Formula	Case	Functional	Remark	a_iso(¹⁴N) [MHz]	Axial part b of the ¹⁴N hyperfine interaction (A∥ = a_iso + 2b) [MHz]
wurtzite aluminium nitride	nearest-neighbor V_Al–Hf_Al pair, charge 0, spin 1, about Cs symmetry, nucleus: N with 4 Al at 1.89 to 1.90 Å, 2.89 Å from the atom with the most spin, mean of 2 alike	r2SCAN on HSE06 geometries	in a test radical the isotropic part was over 25% off the all-electron value	2.21	1.08
wurtzite gallium(III) nitride	nearest-neighbor Zn_Ga–Li_Ga pair, charge -1, spin 1, about Cs symmetry, nucleus: N with 3 Ga at 1.91 to 1.92 Å and 1 Zn at 2.03 Å, 5.32 Å from the atom with the most spin	r2SCAN on HSE06 geometries	in a test radical the isotropic part was over 25% off the all-electron value	6.01	2.48